Calculated properties

We ran HSE06 on r2SCAN geometries on an ordered alloy with Si substituting for 1 of 8 P atoms in InP (F-43m) (cell formula In8P7Si, SG F-43m, charge 0, tensile axis [111], other σij = 0) (remark: on a coarse k-mesh that may miss the band edges) and found that its bandgap between the highest occupied and lowest unoccupied states at the maximum of the r2SCAN stress–strain curve (zero if the guest species contributes free carriers) is 0.00 eV. When an Ag interstitial defect in clausthalite (PbSe) is calculated with HSE06 (remark: a lower state may be missing; this method missed its lab check), the max. stable charge state q is 1 e and the lowest stable charge state q is 0.00 e. When a Ni interstitial defect in alpha-Al2O3 (charge -1, spin 1/2, about C1 symmetry, nucleus: Al with 5 O at 1.83 to 2.07 Å and 1 Ni at 2.28 Å, 2.28 Å from the atom with the most spin) is calculated with DD-PBE0 on HSE06 geometries (remark: this charge is never the stable one), the ²⁷Al CQ is -11.8 MHz and the spin density integrated over the atom's Voronoi cell is 0.133 electrons. We ran ωB97M-V with measured sublimation enthalpies on the reaction Zn(C2H5)2(g) + 1/2 [RhCl(CO)2]2(g) → Rh(s) + Zn(C2H5)Cl(g) + 1/2 C2H4(g) + 1/2 C2H6(g) + 2 CO(g) (remark: this method missed its lab check) and found that its ΔHr at 298 K is -0.44 eV. When the gas-phase dissociative ionization e⁻ + HfI(NMe2)2 → HfI(NMe2) + NMe2⁺ (rearranged) + 2 e⁻ is calculated with ωB97M-V//ωB97X-D3(BJ) (remark: not checked against measurements), the thermochemical threshold Eth(0 K) is 9.65 eV. We ran r2SCAN on a defect pair of Sr substituting for Zr and C substituting for O in baddeleyite (ZrO2) (O site (4 × Zr, 2.15–2.27 Å), q = -2) (remark: such values missed their lab check, which had only other elements) and found that its Zr 3d initial-state CLS (binding-energy scale, perfect-crystal reference) of one atom at a distance of 2.5 Å from the defect centre is -1.26 eV, its Zr 3d initial-state CLS (binding-energy scale, perfect-crystal reference) of one atom at a distance of 2.6 Å from the defect centre is -1.15 eV and its Zr 3d initial-state CLS (binding-energy scale, perfect-crystal reference) of one atom at a distance of 2.9 Å from the defect centre is -0.51 eV. When the reaction ScCp2Cl* → ScCpCl* + (Cp)* on Al/Sc-terminated Al3Sc(111) precovered with 10.3 H per nm² (surface cell area 2.03 nm²) is calculated with rev-vdW-DF2 (remark: this method missed its lab check on clean surfaces' barriers; any barrier to entering the layer is left out; DFT didn't follow the whole path), the ETS − E(gas-phase reactant) is -0.13 eV. We ran DD-PBE0 on HSE06 geometries on a defect pair of Zr substituting for Al and Si substituting for Al in AlN (charge +1, spin 1/2, about C1 symmetry, nucleus: Si with 4 N at 1.73 to 1.79 Å, part of the defect, 3.25 Å from the atom with the most spin) (remark: the isotropic part lacks core polarization) and found that its isotropic ²⁹Si hyperfine parameter A_iso is -34.7 MHz and its ²⁹Si dipolar hyperfine coupling T (A∥ = a_iso + 2T) is -1.90 MHz. When one excess Ta atom in Ni3Si (Pm-3m) (having replaced one Ni by kick-out, that Ni pushed off its site) is calculated with r2SCAN, the partial charge on tantalum from Bader analysis is 1.40 e, the Ta magnetic moment is 0 μ_B, the relaxation volume is 27.6 Å³, the shortest tantalum-nickel distance is 2.51 angstrom and the shortest tantalum-silicon distance is 2.67 angstrom. We ran HSE06 on a defect pair of N substituting for O and Al substituting for Hf in HfZrO4 (Pc) (polar orthorhombic phase, Hf and Zr in alternate (001) planes, charge +1, spin 1/2, on the O site with 2 Hf and 1 Zr at a mean 2.11 Å, about C1 symmetry, nucleus: Hf with 7 O at 2.08 to 2.29 Å, 3.13 Å from the atom with the most spin) (remark: the isotropic part lacks core polarization) and found that its smallest-magnitude principal value of the ¹⁷⁷Hf hyperfine tensor is 21.8 MHz, its ¹⁷⁷Hf A-tensor eigenvalue of intermediate magnitude is 21.9 MHz and its ¹⁷⁷Hf principal hyperfine coupling constant (largest in magnitude) is 28.3 MHz. We ran HSE06 on r2SCAN+rVV10 geometries on Zn-doped antipolar orthorhombic Pbca Hf0.5Zr0.5O2 with 3.12% Zn on the cation sites and 1.56% charge-compensating O vacancies on the O sites (in-plane lattice fixed to the polar phase's (001) plane at 0% biaxial strain, most stable orientation of this phase, one Zr16Hf15ZnO63 special quasirandom structure) (remark: not checked against measurements) and found that its energy relative to the polar orthorhombic Pca2_1 film is -5.4 meV per formula unit. When an unsupported (001) thin film of β-phase (C2/m) Ga2O3 with a thickness of 3 cation layers (12.2 x 3.0 x 5.8 Å reference cell for hkl, uncovered surfaces) is calculated with PBEsol on r2SCAN+rVV10 geometries (remark: not checked against measurements; it may have no barrier to the lower form; only metastable), the absolute vacuum-level difference between the two surfaces is 0.35 eV. We ran RPBE//r2SCAN+rVV10 on the reaction O-H* + WF6 → O-WF5* + HF (first ligand exchange) on hydroxylated (0001) surface of hexagonal La2O3 with 10.0 OH groups per nm² (1.20 nm² surface cell) (remark: not checked against measurements; a more strongly bound state lies off this path; other bonds change too) and found that its E_ads of the unreacted molecule (negative = bound) is -1.55 eV. We ran binary-encounter-Bethe (BEB) theory on G0W0 levels//ωB97X-D3(BJ) on gaseous RuOI2 (name: diiodooxoruthenium) (remark: not checked against measurements; a ground state's spin is unsure) and found that its maximum of the total ionization cross section σ_ion(E) for electron collisions is 17.4 Å² and its peak position of the electron-impact ionization cross section is 63 eV. When the dissociation of adsorbed H2O2 into adsorbed OOH and H on Ir(111) at an EtCp precoverage of 1.9 nm⁻² (surface cell area 1.61 nm²) is calculated with optB88-vdW//rev-vdW-DF2 (remark: the same calculation in rev-vdW-DF2 missed its lab check on clean surfaces' barriers; any barrier to entering the layer is left out), the ETS − E(gas-phase reactant) is -0.37 eV. We ran r2SCAN+rVV10 on rescaled PBEsol geometries on the step along [011] on the (100) surface of Co (Fm-3m) (unreconstructed, one layer high, from the vicinal (3 -1 1) surface with terraces 3.7 Å wide) (remark: this method missed its lab check) and found that its energy to form one repeat length of step edge is 324 meV and its ledge energy per unit length is 130.7 meV/Å. We ran r2SCAN+rVV10 on rev-vdW-DF2 geometries on an ordered monolayer of the carboxylic acid C8H8O2 (R-COOH → RCOO* + ½ H2, R = benzyl) on (100) face of bare copper (remark: not checked against measurements; a small difference, which magnifies errors) and found that its incremental reaction energy per added molecule (3.94 → 4.51 nm⁻², negative if exothermic) is -1.3 eV and its incremental reaction energy per added molecule (4.51 → 5.26 nm⁻², negative if exothermic) is -0.4 eV. We ran rev-vdW-DF2 on the band of the scissor of BH2 bonded to two Ge (one mode per cell) at the reacting site after the step B2H6(g) → BH3* + BH3(g) (at the two atoms of one dimer (bare Ge and bare Ge)) on H/Ge(001)-(2×1) (fully covered apart from the reacting sites) (cell area 2.6 nm²) (remark: the product may have lower forms) and found that its wave number (harmonic) is 1021 cm^-1. When solid Mo(iPr-guan)(NtBu)2Cl (hypothetical molecular crystal isostructural with its tungsten counterpart, space group C2/c, 4 formula units per primitive cell) is calculated with rev-vdW-DF2 (remark: this method missed its lab check on differences between like compounds; this functional's sublimation energies depend on the pseudopotentials), the ΔE_sub (static, no vibrations) is 133.3 kJ mol⁻¹, the latent heat of sublimation at 298 K, estimated by subtracting 2RT from the static energy is 128.3 kJ mol⁻¹, the cohesive energy of the crystal relative to unrelaxed molecules is 141.9 kJ mol⁻¹ and the molecular relaxation energy (gas-phase minimum minus isolated molecule at its crystal geometry) is -8.6 kJ mol⁻¹. We ran rev-vdW-DF2 on P atoms adsorbed on the η2-phase CuAl (001) surface, Al/Cu-terminated, in the b < c < a cell setting (surface cell area 1.23 nm²) (remark: the surface itself rearranges; lies above a mixture of thinner and denser layers in rev-vdW-DF2) and found that its work function of the adsorbate-covered surface at 7.3 per nm² is 5.14 eV, its mean Bader charge per adsorbate at 7.3 per nm² is -1.18 e, its work function of the adsorbate-covered surface at 8.1 per nm² is 5.38 eV and its mean Bader charge per adsorbate at 8.1 per nm² is -1.03 e. We ran r2SCAN ΔSCF on r2SCAN+rVV10 geometries on an O atom (bonded to H and C, and to Al of the surface) of intact adsorbed HCOOH on clean (111) surface of aluminum (adsorbed at a surface density of 0.91 × 10¹⁴ per cm²) (remark: its lab check passed, but had no case like this) and found that its BE(O 1s) relative to the Fermi edge with single-line experimental calibration is 533.30 eV. When the band of the Si-O stretch of OH bonded to Si (mixed with the bend of OH bonded to Si; motion of the slab's own bonds; the lower in wavenumber of 2 such; 2 modes per cell) at the reacting site before the step O-H* + Ir(MeCp)(chd) → O-Ir(chd)* + MeCpH (chd = 1,3-cyclohexadiene) on hydroxylated α-cristobalite SiO2(101) (single silanols, 4.9 OH/nm²) (cell area 1.6 nm²) is calculated with r2SCAN+rVV10, the mean length of the bonds involved in the stretch is 1.630 angstrom, the Cartesian spring constant between the bonded atoms along the internuclear axis is 26.2 eV/Å² and the proportion of the band due to the named motion is 59 %. We ran B3LYP-D4/C-PCM on the first transition state in the aqueous cleavage of the Hf-O bond of Hf(OSiH3)2(OH)-OSiH3 (a cluster model of a silicate of Hf) by HF2⁻ (3 further explicit waters, etchant at 1 mol/L, a path on which the metal first binds the new group; at this point: Hf-F forms) and found that its r(Hf–O_leaving) is 2.022 angstrom, its modulus of the imaginary frequency ωi is 135 cm^-1, its Hf-F distance (forming bond) is 2.789 angstrom and its bond angle between the attacking and departing groups is 135 °. When Pt(MeCp)Me3 adsorbed on bare NiSi(010), in the setting Pnma, whose b is the shortest axis (coverage 0.89 per nm², reacted: split into PtC2H6 (on Ni and Si), C6H7 (on Ni and Si) and CH3 (on Si), 6 Pt-C bonds opened) is calculated with vdW-DF2 (remark: not checked against measurements; the thin slab distorts; the surface is metastable, as it has a lower form; other products may be lower), the energy change on reactive adsorption of the gas-phase molecule (negative if exothermic) is -3.22 eV. We ran rev-vdW-DF2 on SiH2Cl on Si-terminated Mo3Si(110) with a preadsorbed CO density of 3.0 × 10¹⁴ cm⁻² (surface cell area 1.35 nm²) (remark: this method missed its lab check on clean surfaces) and found that its E_form (ref. SiH4(g), HCl(g), H2(g)) is -2.00 eV and its ΔΔE_ads vs. clean surface (positive = weaker binding) is -0.01 eV. When an O atom (of a hydroxyl; neighbours In at 2.08 Å (which has 5 O), In at 2.24 Å (6 O); H at 0.990 Å; 0.99 Å from the defect) at interstitial H (charge -1; as a hydroxyl; nearest metals In at 2.6 Å, In at 2.6 Å, In at 3.0 Å, In at 3.0 Å and Ga at 3.2 Å) in amorphous oxide of In and Ga in the atomic ratio 3:1 is calculated with LAK on r2SCAN geometries (remark: such values missed their lab check; a learned potential made the glass; it may ionize in a larger cell; metals trap two of the electrons, and in HSE06 such forms are almost never as stable as charge +1; includes a lasting rearrangement of the glass), the nuclear quadrupole coupling constant C_Q of ¹⁷O is 6.16 MHz and the asymmetry parameter of the nuclear quadrupole interaction is 0.59. When an O atom (neighbours Zn at 1.97 Å (which has 4 O), Zn at 1.99 Å (4 O), In at 2.14 Å (6 O), In at 2.21 Å (5 O)) in amorphous oxide with a metal composition of In:Ga:Zn = 3:1:2 (non-defective cell, melt-quench realization 5, spectrum broadened by 1 eV, photon energies calibrated using the experimental ZnO peak) is calculated with r2SCAN with a full core hole (remark: not checked against measurements; a learned potential made the glass), the O K-edge XANES peak height (absolute cross section, peak 1 of 2) is 1.22 Mb and the oxygen K-edge photoabsorption cross section at peak 2 of 2 is 0.87 Mb. When an O atom (bonded to 1 Mg at 1.99 Å and 2 Zr at 2.00 to 2.05 Å; bonded to the added Mg; 4.2 Å into the monoclinic ZrO2(010) from the electrode's outer plane) at Mg on Zr's site (3.2 Å into the monoclinic ZrO2(010) from the electrode's outer plane) in a stack of TiN(001)/m-ZrO2(010)/TiN(001) (+5.5 O/nm²) is calculated with LAK ΔSCF on r2SCAN geometries (remark: atoms' shifts narrowly missed their lab check; one small model of the interface; includes a wider rearrangement of the stack; the shift's zero is unsure by a few tenths of an eV), the O 1s core-level shift relative to the mean binding energy 3 to 5.5 Å from the metal in defect-free monoclinic ZrO2(010) is -0.63 eV. We ran PBE0-D3(BJ)//ωB97X-D3(BJ) on the gas-phase protolysis Pt(CH3)2CpI + HI → Pt(CH3)CpI2 + CH4 (remark: the same calculation in ωB97M-V missed its lab check on activation energies) and found that its relative enthalpy ΔH of the singlet TS in step 2 of 2 at 298 K (separated reactants as zero) is 88.3 kJ mol⁻¹. We ran rev-vdW-DF2 on the SiHCl3 adsorbate on a C54-type TiSi2(111) slab with Si termination and 3.7 preadsorbed N(CH3)2 per nm² (surface cell area 1.36 nm²) (remark: this method missed its lab check on clean surfaces) and found that its chemisorption or physisorption energy (negative if bound) is -0.39 eV. We ran HISS on an ordinary As-As bond with an additional hydrogen atom close to the interface between an Al2O3 overlayer and As-terminated In0.5Ga0.5As(001) (bottom As-terminated (001) In0.5Ga0.5As/Al2O3 interface #2, site 1.2 Å into In0.5Ga0.5As) (remark: one site in one model; shallow levels aren't counted; the passivant doesn't stay bonded at the defect; includes a wider rearrangement of the stack) and found that its charge state with minimum formation energy at the In0.5Ga0.5As VBM is 1 e and its charge state with the lowest formation energy for EF at the CBM of In0.5Ga0.5As is -1 e. When Na substituting for Zn in ZnInGaO4 (R3m) (modeled as ordered, q = -1 defects at 1E20/cm³, no phonon scattering by electrons or holes) is calculated with PBEsol (partly with r2SCAN force constants) + T-matrix and Boltzmann transport (remark: the same calculation in r2SCAN missed its lab check on dopants that give free carriers; the defect's scattering is probably a little low; the change in the bonds probably reaches beyond the atoms calculated; the real, disordered material conducts heat much less well), the κL ∥ c at 300 K is 15.7 W m-1 K-1.